Task: estimate the r2SCAN+rVV10 result for GeIr2Se2S (space group P21).
Answer: total magnetic moment per atom 0.00 μB/atom

Task: estimate the r2SCAN+rVV10 result for H<sub>3</sub>ORb<sub>3</sub> (space group Cmc2<sub>1</sub>).
Answer: total magnetic moment per atom 0.00 μB/atom